Computed values

compound, symmetry, case, theory, remark, result
zinc-blende BeSe, F-43m, +3% isotropic strain within the (001) plane, r²SCAN-L, -, "energy relative to the unstrained cell 12.66 meV/atom; mean in-plane stress, positive in tension 3.808 GPa"
moganite (SiO2), -, +3% isotropic strain within the (100) plane, r2SCAN, -, "energy relative to the unstrained cell 3.870 meV/atom; mean in-plane stress, positive in tension 1.536 GPa"
Br2ICl, C2/m, -3% isotropic strain within the (001) plane, rVV10, doubtful: it relaxed to a cell whose proportions differ from the given one's by over 8%, "energy relative to the unstrained cell 3.473 meV/atom; mean in-plane stress, positive in tension -0.589 GPa"
zinc-blende Si0.5Ge0.5, F-43m, +1.2% isotropic strain within the (110) plane, MS2, -, "energy relative to the unstrained cell 4.050 meV/atom; mean in-plane stress, positive in tension 2.381 GPa"
YSH, P-6m2, +0.8% biaxial strain in the (11-20) plane, PET-OMat-S (machine-learned potential), -, "energy relative to the unstrained cell 1.142 meV/atom; mean in-plane stress, positive in tension 1.462 GPa"
Zn7S3Te4, Imm2, "[001], [100] shear strain component = +3%", r2SCAN, -, energy relative to the unstrained cell 2.620 meV/atom; shear stress 1.144 GPa
wolframite-type ScTaO4, P2/c, +1% uniaxial strain along [100], r2SCAN, -, "energy relative to the unstrained cell 0.615 meV/atom; uniaxial stress, positive in tension 1.712 GPa"
B19 PtV, -, under uniaxial strain of -0.8% in the [010] direction, MACE-MPA-0 (machine-learned potential), -, "energy relative to the unstrained cell 1.068 meV/atom; uniaxial stress, positive in tension -3.029 GPa"
LaFBr2, P6_3/mmc, under uniaxial strain of -1.5% in the [11-20] direction, r²SCAN+rVV10, -, "energy relative to the unstrained cell 1.463 meV/atom; uniaxial stress, positive in tension -1.174 GPa"
Al4Ag, R-3m, under uniaxial strain of -2% in the [11-20] direction, EAM (force field), -, "energy relative to the unstrained cell 1.931 meV/atom; uniaxial stress, positive in tension -1.942 GPa"
V2Ag2MgBaO8, P-3, "+2.25% [1-100] uniaxial strain, lateral dimensions fixed", PBEsol, -, "energy relative to the unstrained cell 3.186 meV/atom; uniaxial stress, positive in tension 3.329 GPa"
ordered YFe2Si1.5Ge0.5, Amm2, +2.4% isotropic strain within the (001) plane, PET-OMat-S (machine-learned potential), -, "energy relative to the unstrained cell 11.46 meV/atom; mean in-plane stress, positive in tension 5.023 GPa"